dried a-SiO₂ with strained, exposed Si atoms and 1.4 free OH groups per nm², C atom (bonded to H, 2 C and Zr; one of 5 alike) of intact adsorbed ZrCp(NMe2)3, adsorption density 0.69 nm⁻²; PBEsol ΔSCF on r2SCAN+rVV10 geometries (remark: not checked against measurements; one small patch, and a learned potential made the glass; the surface is metastable, as it has a lower form; partly dissociated, with a bond stretched by over 18%; at best metastable, as a reacted form is lower); shift in C 1s binding energy relative to the C with H, 2 C and Zr neighbours in gaseous ZrCp(NMe2)3 1.29 eV